Q: What does DFT (LDA) give for Ti2AlC MAX phase (P63/mmc) (+1% biaxial strain in the (0001) plane)?
A: The density of electronic states g(E) within roughly 0.2 eV on either side of the Fermi level is 0.326 states/eV per atom, the ΔE vs. the undeformed cell is 2.758 meV atom⁻¹ and the mean in-plane normal stress in the tension-positive convention is 3.489 GPa.

Q: What does DFT-PBEsol give for hcp La (P63/mmc)?
A: The density of electronic states g(E) within roughly 0.2 eV on either side of the Fermi level is 1.775 states/eV per atom, the Drude ħω_p (rms average over x, y and z) is 5.305 eV, the unscreened plasma energy in the basal plane is 5.138 eV, the Drude plasma frequency for light polarized along c is 5.624 eV, the ρ0λ averaged over transport directions is 8.302 10⁻¹⁶ Ω m² and the in-plane ρ0 × λ (⊥ c) is 8.842 10⁻¹⁶ Ω m².

Q: What does DFT-PBE give for α-Ca (at 1 GPa)?
A: The density of electronic states g(E) within roughly 0.2 eV on either side of the Fermi level is 1.147 states/eV per atom, the average band velocity magnitude at EF is 3.675 10⁵ m/s, the Drude ħω_p (rms average over x, y and z) is 4.298 eV and the ρ0λ averaged over transport directions is 11.12 10⁻¹⁶ Ω m².

Q: What does DFT-PBEsol give for fluorite-type Al₂Au?
A: The density of electronic states g(E) within roughly 0.2 eV on either side of the Fermi level is 0.303 states/eV per atom, the average band velocity magnitude at EF is 10.90 10⁵ m/s, the Hill-averaged shear modulus GH is 41.84 GPa, the E_VRH is 112.0 GPa, the C11 is 154.8 GPa and the C12 is 95.99 GPa.

Q: What does LAK give for YNi2Si2 (I4/mmm)?
A: The density of electronic states g(E) within roughly 0.2 eV on either side of the Fermi level is 0.630 states/eV per atom.

Q: What does DFT-PBE give for cubic lutetium rhodium boride (LuRh₃B) (Pm3̄m) (on the lattice of ScRh3B)?
A: The density of electronic states g(E) within roughly 0.2 eV on either side of the Fermi level is 0.668 states/eV per atom.

Task: estimate the DFT (LDA) result for tetragonal niobium titanium nitride (NbTiN₂) (P4/nmm).
Answer: density of electronic states g(E) within roughly 0.2 eV on either side of the Fermi level 0.437 states/eV per atom

Q: What does DFT-PBEsol give for TaNbN (P4/nmm)?
A: The density of electronic states g(E) within roughly 0.2 eV on either side of the Fermi level is 0.549 states/eV per atom, the Hill-averaged shear modulus GH is 117.9 GPa, the E_VRH is 309.1 GPa, the C11 is 459.6 GPa, the C12 is 185.2 GPa and the C13 is 188.2 GPa.

Task: estimate the PW91 result for diamond-cubic Ge (+0.75% biaxial strain in the (001) plane) (remark: doubtful).
Answer: density of electronic states g(E) within roughly 0.2 eV on either side of the Fermi level 0.031 states/eV per atom

Task: estimate the DFT-PBE result for tetragonal AsNbSi (P4/nmm) (-1.2% biaxial strain in the (001) plane).
Answer: density of electronic states g(E) within roughly 0.2 eV on either side of the Fermi level 0.203 states/eV per atom, ΔE vs. the undeformed cell 5.283 meV atom⁻¹ and mean in-plane normal stress in the tension-positive convention -4.245 GPa

Task: estimate the DFT-r2SCAN result for trigonal CGeMoW (P3m1).
Answer: density of electronic states g(E) within roughly 0.2 eV on either side of the Fermi level 0.335 states/eV per atom, average band velocity magnitude at EF 4.733 10⁵ m/s, Drude ħω_p (rms average over x, y and z) 4.033 eV, unscreened plasma energy in the basal plane 3.397 eV, Drude plasma frequency for light polarized along c 5.072 eV and ρ0λ averaged over transport directions 15.99 10⁻¹⁶ Ω m²

Task: estimate the DFT-PBE result for cubic titanium silicide (TiSi) (Fm3̄m).
Answer: density of electronic states g(E) within roughly 0.2 eV on either side of the Fermi level 0.293 states/eV per atom and average band velocity magnitude at EF 3.494 10⁵ m/s